DFT results

ZnTlAlSe3Te (P1), -0.5% (001) biaxial strain by evGW@r²SCAN => calculated lowest direct bandgap 1.627 eV
Hf2SnSiO8 (Cmm2) by r²SCAN50 => calculated E_gap 8.25 eV
MgScZnPt (P4mm) by PET-MAD-S 1.6 (machine-learned potential) => elastic stiffness c44 54.23 GPa, polycrystalline Poisson's ratio ν (Hill average) 0.287
Ge7C (Amm2), -1.6% biaxial strain in the (001) plane by DFT-LDA => volume per atom 18.7 Å3/atom
Ti2SnS2Se4 (P3m1) by rVV10 => volume per atom 23.1 Å3/atom
MgCu2Ga (P4/mmm) by SOGGA => elastic stiffness c13 94.38 GPa, elastic stiffness c33 111.5 GPa, elastic stiffness c44 68.46 GPa, polycrystalline Poisson's ratio ν (Hill average) 0.327, aggregate compressional wave velocity V_P 4.824 km/s, polycrystalline transverse sound velocity 2.448 km/s
Sc2Se3 (C2/m) by r²SCAN+D3(BJ) (remark: doubtful) => static dielectric constant 19.4
Mg2Y (Fd-3m) by HSE12s => min. optical phonon freq. at Γ (imag. as negative) 100.9 1/cm